PBEsol gives NbAgRb2O4 in I-42m (remark: without LO-TO splitting) a top zone-centre optical mode of 789 cm^-1.
r²SCAN predicts that Rb2AuCl in Cmcm has a lowest optical phonon frequency at Γ (imaginary shown as negative) of 23.47 cm^-1.
MACE-MPA-0 (machine-learned potential) predicts that Zr4AsC2S in P-6m2 has a formation enthalpy of -1.18 eV atom⁻¹.
DD-r2SCANH predicts that AlCuSeS in Pm has a theoretical band-gap energy of 4.51 eV.
LDA gives Pt2BaAs2 in I4/mmm a theoretical band-gap energy of 0.00 eV.
Stillinger-Weber (force field) predicts that CdHgSe2 in P3m1 (3 + 3 superlattice) has an atomic volume of 27.9 Å^3/atom.
LDA gives Pb2SbI in R-3m an atomic volume of 33.6 Å^3/atom.
PET-OMAD-S (machine-learned potential) predicts that NaBiSSe in R3m has a formation enthalpy of -0.75 eV atom⁻¹.
PET-OMat-S+D3(BJ) (machine-learned potential) gives InGaB2N4 in Amm2 an atomic volume of 9.3 Å^3/atom.
MACE-MPA-0 (machine-learned potential) gives HgZnSeS in Cc (-2.4% uniaxial strain along [010]) an atomic volume of 24.9 Å^3/atom.
PET-MAD-S 1.6 (machine-learned potential) gives Pb2SeS3 in Fmm2 (remark: doubtful: the cell and its end members may not have kept one structure) an E_mix (ref. PbSe2 and PbS2, both I4/mcm) of 14.27 meV atom⁻¹.
PBEsol predicts that InNi2Mg in P4/mmm has a c13 of 114.0 GPa, a c33 of 138.2 GPa, a c44 of 85.34 GPa, a free-carrier plasma energy averaged over all directions of 6.095 eV, a Drude plasma frequency for light polarized in the basal plane of 5.908 eV and an intraband plasma frequency ωp (E ∥ c) of 6.451 eV.
PET-OMAD-S (machine-learned potential) predicts that TiIr in P4/mmm (remark: without LO-TO splitting) has a top zone-centre optical mode of 216 cm^-1.
PBEsol gives WSe3 in Pm-3m (+2.4% biaxial strain in the (001) plane, other dimensions held) (remark: doubtful) a lowest optical phonon frequency at Γ (imaginary shown as negative) of -80.40 cm^-1.
HSE06+D3(BJ) gives Sn2O3 in C2/m (biaxial ε∥ = +1%, (001) plane) a theoretical direct gap Eg,dir of 2.631 eV, a strain energy per atom of 1.332 meV atom⁻¹ and a half-trace of the in-plane stress tensor (compression negative) of 1.348 GPa.
r²SCAN gives Cd2Mg2KP3 in R-3m a ρ_calc of 3.538 g/cm^3, a mean NN distance of 2.654 Å, a cell parameter a of 4.319 Å, a unit-cell parameter c of 35.34 Å and a mean distance between the P site and its first-shell neighbors of 2.681 Å.
r2SCANh gives CuSrP in F-43m a theoretical band-gap energy of 1.23 eV.
PET-OMat-S (machine-learned potential) gives AlIr2ZrY in I-4m2 (uniaxial strain ∥ [001]: +2.4%, transverse dimensions constant) a lowest optical phonon frequency at Γ (imaginary shown as negative) of 80.46 cm^-1.
LDA gives Ir2Ru in P-3m1 a density of states N(E) averaged over approximately EF ± 0.2 eV of 0.873 states/eV per atom and an average electron speed at the Fermi level of 6.688 10⁵ m/s.
HSE06 predicts that CuAgHf2 in P4/mmm has a theoretical band-gap energy of 0.00 eV.
MACE-MPA-0 (machine-learned potential) predicts that GaZn3ScSe6 in R3m has a lowest optical phonon frequency at Γ (imaginary shown as negative) of 15.50 cm^-1.
r²SCAN predicts that In8AuNi3 in Pm-3m has a polycrystalline shear wave velocity of 1.869 km s⁻¹ and a Debye temperature (elastic) of 227.9 K.
In experiments on SnS2 (CdI2 type (C6), P-3m1), the smallest direct gap is 2.88 eV (direct transition, optical absorption). HSE06+D3(BJ) gives SnS2 in P2_1/c a theoretical direct gap Eg,dir of 2.670 eV.
MACE-MPA-0 (machine-learned potential) gives Cd3MgS3Te in Pmn2_1 (in the unit cell of MgHg3S3Te) a lowest optical phonon frequency at Γ (imaginary shown as negative) of 36.82 cm^-1.
vdW-DF2 gives L10 PtV (biaxial ε∥ = +1.5%, (100) plane) a lowest optical phonon frequency at Γ (imaginary shown as negative) of 120.8 cm^-1.
r²SCAN gives NiRhMo2 in Pmmm a bulk elastic modulus of 271 GPa.
Measurements on unstrained ZnSiO3 (ilmenite, R-3) find a = 4.746, c = 13.757 Å and a density of 5.253 g/cm³ (X-ray density, powder X-ray diffraction). HSE06 predicts that ilmenite-type ZnSiO3 in R-3 (-0.75% [1-100] uniaxial strain) has a cell parameter a of 4.721 Å, a unit-cell parameter c of 13.83 Å, a ρ_calc of 5.252 g/cm^3, a mean NN distance of 1.807 Å, a distance from silicon to the closest atom in its first coordination shell of 1.764 Å and a longest Si–X distance (X = first-shell neighbor) of 1.808 Å.
PBEsol gives Ga4Mo2Ti5Hf in C2/m a bulk elastic modulus of 147 GPa.
AM05 predicts that Ti2TaZrSi4 in Pm has an atomic volume of 15.3 Å^3/atom.
HSE06 predicts that BiK3Se4 in C2/m (in the unit cell of Ag3BiSe4) has a density of states N(E) averaged over approximately EF ± 0.2 eV of 0.135 states/eV per atom.
When unstrained CoPS (pyrite-type derivative) is measured, the density is 5.08 g/cm³ (298 K, tetragonal, X-ray density). HSE06 predicts that CoPS in Pmn2_1 (-2% [100] uniaxial strain) has a cell parameter a of 3.300 Å, a b of 4.451 Å, a unit-cell parameter c of 5.383 Å, a ρ_calc of 5.123 g/cm^3, a mean NN distance of 2.172 Å and a distance from phosphorus to the closest atom in its first coordination shell of 2.151 Å.
PBEsol gives Li2Ga in Cmcm (-2% uniaxial strain along [010]) a lowest optical phonon frequency at Γ (imaginary shown as negative) of 61.79 cm^-1.